Formula  Space group  Case  expt.  Theory  Remark  Result
Ca2CdCuGa6  C222  -  -  rev-vdW-DF2  -  theoretical band gap 0.0 eV
ReMn2Ga  Fm-3m  -  -  HSE12  doubtful: the cells may be in different spin or electronic states, so their differences needn't come from the stated change  density of states within about 0.2 eV of the Fermi level 0.186 states/eV per atom; mean Fermi velocity 3.199 10⁵ m/s
Sc2PtGa3  P3m1  -  -  OFR2  -  volume 18 Å³ per atom
TaTi2CN2  Cm  -  -  DFT-r2SCAN  -  energy of formation -1.1 eV per atom
AgAl3As2Te2  P-4m2  -  -  LAK  -  theoretical smallest direct gap 1.490 eV
CuY2ScN  P4/mmm  -  -  vdW-DF2  -  theoretical band gap 0.0 eV
BaPt4Zn  F-43m  -  -  HSE12s+SOC  -  density of states within about 0.2 eV of the Fermi level 0.465 states/eV per atom
Mg3ZnO4  C2/m  -0.8% equibiaxial strain in (010)  -  DFT-r2SCAN  -  energy relative to the unstrained cell 1.607 meV/atom; mean in-plane stress, positive in tension -3.236 GPa
Sr2MgAlIn2  Cm  +1.5% uniaxial strain along [010]  -  r2SCAN+D3(BJ)  -  density of states within about 0.2 eV of the Fermi level 0.379 states/eV per atom; energy relative to the unstrained cell 1.516 meV/atom; uniaxial stress, positive in tension 1.070 GPa
Mg6Hf2ZrIn3  C2/m  -  -  DFT-r2SCAN  -  energy of formation -0.2 eV per atom
SrMgAg5  I-4m2  -  -  DFT-PBEsol  -  bulk modulus 72 GPa
CoNiVSi3  I212121  -  -  PET-OMat-S (machine-learned potential)  -  transverse speed of sound in a polycrystal 3.726 km/s; elastic Debye temperature 523.5 K
wurtzite HgS  P63mc  -  HgS (red, P3121): band gap = 2.07 eV  DFT-HSE06  -  theoretical band gap 0.3 eV
Zn4SeTe3  Pmm2  -  -  DFT-r2SCAN  doubtful  hole mass (harmonic mean over directions) 0.251 m_e
HfZrPtS6  Cm  -  -  evGW0@r2SCAN  -  theoretical smallest direct gap 2.166 eV
Mg3Te2S  Cc  -  -  r2SCAN+D4  -  mean electron mass 0.22 electron masses
Cu2GaAlSeS3  P1  -  -  PET-OMat-S (machine-learned potential)  -  bulk modulus 74 GPa
Au3VTe4  P-43m  on the lattice of Ag3VTe4  -  DFT-HSE06  -  mean distance to the nearest neighbour 2.650 Å; mean distance from the Au site to its 4 nearest neighbours 2.747 Å
Re4S4Te3Se  R3m  +1% biaxial strain in the (0001) plane  -  PET-OMat-S (machine-learned potential)  -  energy relative to the unstrained cell 2.270 meV/atom; mean in-plane stress, positive in tension 1.665 GPa
MoWGe4  Cmmm  at 9 GPa  -  SCAN+rVV10  -  volume 14 Å³ per atom
copper aluminium diselenide  P42/m  +2.25% equibiaxial strain in (001)  -  DFT-HSE06  doubtful: two programs disagree under PBEsol  lowest optical phonon at the zone centre (negative if imaginary) 58.54 cm⁻¹
Al3As2P  P3m1  -  -  DFT-PBEsol  -  mean electron mass 0.31 electron masses
Na2MgZnSTe2  Cm  -  -  TASK  doubtful  hole mass (harmonic mean over directions) 0.596 m_e
SrYIn4  I-4m2  -  -  DFT-r2SCAN  -  lowest optical phonon at the zone centre (negative if imaginary) -42.05 cm⁻¹
Cs2SrCdCl6  Fm-3m  -  -  DFT-r2SCAN  doubtful  hole mass (harmonic mean over directions) 1.875 m_e
Zn4S2SeTe  Cm  -  -  DFT-r2SCAN  -  mean electron mass 0.17 electron masses
LaOs2Si2  I4/mmm  -  -  DFT-PBEsol  -  resistivity times mean free path, ρλ (along c) 9.081 10⁻¹⁶ Ω m²
InAl3PSb3  R3m  -  -  DFT-HSE06  -  volume 28 Å³ per atom
SrMg2InAl  I4mm  -  -  DFT-r2SCAN  -  resistivity from phonons at 300 K (in the basal plane) 18.21 μΩ cm; resistivity from phonons at 300 K (along c) 16.54 μΩ cm; electron-phonon coupling constant λ 0.388; electrons' mean free path at 300 K 9.452 nm
Li2Nb2Se3S  P3m1  -1.5% [11-20] uniaxial strain  -  DFT-PBEsol  without LO-TO splitting  top optical phonon 420 cm⁻¹
Au2ZnSb  R3m  -  -  DFT-PBEsol  -  resistivity times mean free path, ρλ (mean over directions) 11.27 10⁻¹⁶ Ω m²; resistivity times mean free path, ρλ (in the basal plane) 9.838 10⁻¹⁶ Ω m²; resistivity times mean free path, ρλ (along c) 15.88 10⁻¹⁶ Ω m²; Poisson's ratio (Hill average) 0.432
W3GeO8  Immm  -  -  DFT (LDA)  -  density of states within about 0.4 eV of the Fermi level 0.343 states/eV per atom